* decomposition of surface-bound CH3CH(CH3)OH to surface-bound CH3CH(CH2)OH and H on Ru(0001) with 5.9 coadsorbed CH3 per nm², periodic surface cell of 1.02 square nanometres: harmonic transition-state theory on r²SCAN+rVV10//rev-vdW-DF2 (remark: the same calculation in rev-vdW-DF2 missed its lab check on clean surfaces' barriers; may be too fast, as any rise to the separated fragments isn't counted) log10 of the forward rate constant in s⁻¹ (200 °C) 3.6, log10 of the forward rate constant in s⁻¹ (300 °C) 5.0, log10 of the forward rate constant in s⁻¹ (400 °C) 6.0